First-principles data

Within transition-state theory on ωB97M-V//r2SCAN+rVV10, the reaction O-H* + RuCpEt(CO)2 → O-RuEt(CO)2* + CpH (RuCpEt(CO)2 = dicarbonyl(cyclopentadienyl)(ethyl)ruthenium) at a full inhibitor layer of acetic acid (bound by AcOH + OH* → C2H3O2* + H2O; 3.4 per nm²), less one molecule per cell, on amorphous SiO2 surface bearing 4.1 OH groups per nm² (lateral cell area 1.45 nm², under 10 Pa of gas) (remark: not checked against measurements; one patch of a glass that a learned potential made; the slab has a lower form; with estimated vibrations) is found to have an activation energy for reaction out of the adsorbed state from the Arrhenius equation at 250 °C of 1.79 eV, a lg(k/s⁻¹) for the reaction starting from the adsorbed state, 250 °C of -5.0, a common logarithm of the rate coefficient for the reverse process (per second) at 250 °C of 5.1, an Arrhenius-form activation energy for release of the gaseous product from the surface at 250 °C of 1.01 eV, a log10 of the rate coefficient for desorption of the gaseous product in s⁻¹ at 250 °C of 6.9 and a log10 of the reaction probability per surface collision at 250 °C of -16.3.

Within r2SCAN+rVV10, Mo(CO)6 adsorbed on a full inhibitor layer of acetylacetone (enol) (bound by Hacac → C5H7O2* + ½ H2; 3.4 per nm²), less one molecule per cell, on bare TiN(100) surface (1.78 nm² surface unit cell) (remark: not checked against measurements) is found to have an energy change on adsorption of the intact molecule (negative if bound) of -0.43 eV.

Bis(cyclopentadienyl)dimethylhafnium adsorbed on a full inhibitor layer of aniline (bound by aniline → C6H6N* + ½ H2; 5.4 per nm²) on clean Cu(111) (1.48 nm² surface unit cell) was studied in r2SCAN+rVV10, where its shortest H···H distance between the molecule and an inhibitor equals 2.21 Å, its precursor Hf height relative to the top of the undisturbed layer (highest heavy atom) equals 4.3 Å and its Bader charge of the adsorbate equals 0.00 e.

The reaction [C6H5N]H* + SiH3(NiPr2) → [C6H5N]SiH3* + HNiPr2 (SiH3(NiPr2) = (diisopropylamino)silane) at a full inhibitor layer of aniline (bound by aniline → C6H6N* + ½ H2; 2.7 per nm²) on clean W(110) (1.48 nm² surface unit cell) was studied in r2SCAN+rVV10 (remark: an unconfirmed saddle; other bonds change too), where its Bader partial charge on the reacting H atom in the transition-state structure equals 0.44 e and its Bader partial charge on the reacting Si atom in the transition-state structure equals 1.67 e.

Within transition-state theory on HSE06-D3(BJ)//r2SCAN+rVV10, H2 adsorbed on amorphous MoO3 with 4.1 OH per nm² (a model of molybdenum's native oxide), carrying the product of O-H* + Ru(C6H6)(chd) → O-Ru(C6H6)(chd·H)* (1.46 nm² surface unit cell) (remark: not checked against measurements; one patch of a glass that a learned potential made; the precursor's own reaction is doubtful) is found to have a common logarithm of k_des in s⁻¹ for the molecularly adsorbed species leaving intact at 150 °C of 12.8, a common logarithm of k_des in s⁻¹ for the molecularly adsorbed species leaving intact at 250 °C of 12.9, a common logarithm of k_des in s⁻¹ for the molecularly adsorbed species leaving intact at 350 °C of 13.0 and a common logarithm of k_des in s⁻¹ for the molecularly adsorbed species leaving intact at 450 °C of 13.1.

The reaction HfCl4 → HfCl3* + Cl* at a full inhibitor layer of 1,2,4-triazole (bound by triazole + OH* → C2H2N3* + H2O; 4.2 per nm²), less one molecule per cell, on amorphous HfO2 surface bearing 6.7 OH groups per nm² (lateral cell area 1.19 nm², under 10 Pa of gas) was studied in transition-state theory on optB88-vdW//r2SCAN+rVV10 (remark: not checked against measurements; an unconfirmed saddle; one patch of a glass that a learned potential made; the product can fall back, so it assumes a further step that takes 1 s; with estimated vibrations), where its log10 of the site-normalized net reaction rate in s⁻¹ at 150 °C, with competing channels neglected equals -0.5, its log10 of the site-normalized net reaction rate in s⁻¹ at 250 °C, with competing channels neglected equals -0.5 and its log10 of the site-normalized net reaction rate in s⁻¹ at 350 °C, with competing channels neglected equals -2.3.

The reaction [C9H21NO3Si]H* + Ru(EtCp)2 → [C9H21NO3Si]Ru(EtCp)* + EtCpH (Ru(EtCp)2 = bis(ethylcyclopentadienyl)ruthenium) at a full inhibitor layer of (3-aminopropyl)triethoxysilane (bound by APTES → SiC9H22NO3* + H*; 1.7 per nm²) on NH2/NH-terminated amorphous Si3N4 (4.3 NH2/nm², 4.3 NH/nm²) (lateral cell area 1.16 nm², under 10 Pa of gas) was studied in transition-state theory on HSE06-D3(BJ)//r2SCAN+rVV10 (remark: not checked against measurements; a spectator ligand has slipped on or left its metal; an unconfirmed saddle; its edge-sharing tetrahedra may be unusually reactive; one patch of a glass that a learned potential made; the reference layer relaxed to a lower form; the slab has a lower form; with estimated vibrations), where its lg(k/s⁻¹) for the reaction starting from the adsorbed state, 250 °C equals -23.8.

HfCl4 adsorbed on a full inhibitor layer of butyl(dimethylamino)dimethylsilane (bound by SiMe2(nBu)(NMe2) → SiC8H20N* + ½ H2; 1.9 per nm²), less one molecule per cell, on clean Ru(0001) (lateral cell area 1.57 nm², under 10 Pa of gas) was studied in transition-state theory on optB88-vdW//r2SCAN+rVV10 (remark: not checked against measurements; with estimated vibrations), where its lg θ_eq for molecular adsorption at 250 °C, with no reactions considered equals 0.0.

The reaction Ru(cymene)(chd·H)* + H2 → RuH(cymene)(chd·H)* + H* (with that H on an atom that held the fragment) on hydroxylated monoclinic ZrO2(-111), with 4.5 bridging OH per nm², carrying the product of O-H* + Ru(cymene)(chd) → O-Ru(cymene)(chd·H)* (1.33 nm² surface unit cell) was studied in optB88-vdW//r2SCAN+rVV10 (remark: not checked against measurements), where its adsorbed-product state energy with respect to the isolated reactants equals 0.06 eV.

The reaction Si-H* + HfCl4 → Si-Cl* + HfHCl3 on Si(110) covered by a monolayer of hydrogen (one atom bound to each uppermost Si) (1.25 nm² surface unit cell) was studied in HSE06-D3(BJ)//r2SCAN+rVV10 (remark: r2SCAN+rVV10 missed its lab check on barriers), where its surface reaction barrier starting from the adsorbed state equals 1.30 eV and its E_TS − E(separated reactants) equals 0.77 eV.